Computed values

| Crystal | Symmetry | Case | Method | Mean voltage with Li down to 0.05 V [V] | Capacity for Li down to 0.05 V [mAh/g] | Change of volume with Li down to 0.05 V [%] |
|---|---|---|---|---|---|---|
| CrLaS₃ | Pnma | - | r2SCAN | 1.23 | 373 | 57 |
| V₂UO₆ | P-31m | - | r2SCAN+rVV10 | 0.72 | 738 | 84 |
| CuPa2O6 | Immm | - | r2SCAN | 0.64 | 517 | 54 |
| Ti₃FeS₆ | P-31c | - | r2SCAN | 1.14 | 821 | 91 |
| Bi₂BaSb | P3₁21 | metal: Li, role: anode | optB86b-vdW | 0.77 | 277 | 92 |
| Li4SbS2Br3 | P21/m | metal: Li, role: anode | r2SCAN+D4 | 1.48 | 355 | 40 |
| PuUO₄ | P4/mmm | - | r2SCAN | 0.23 | 393 | 77 |
| Li3MoCl6 | Cm | metal: Li, role: anode | r2SCAN+D4 | 2.56 | 244 | 6 |
| Ta₃Li₃Se₄S₂ | R3m | metal: Li, role: anode | r2SCAN | 1.25 | 256 | 75 |